At the r²SCAN+rVV10 level, trigonal GST shows a bulk modulus B of 33 GPa. Experiment gives it a bulk modulus of 44 GPa (trigonal, Birch-Murnaghan fit).
According to r2SCAN, ZnGa2O4 (R-3) has a bulk modulus B of 134 GPa. In experiments on ZnGa2O4 (spinel, Fd-3m), the bulk modulus is 233 GPa.
According to r²SCAN+rVV10, Pb3(BO3)2 (C2/m) has a bulk modulus B of 46 GPa.
At the r2SCAN level, Y$_{5}$Si$_{2}$As$_{2}$ (Cmce) shows a bulk modulus B of 77 GPa.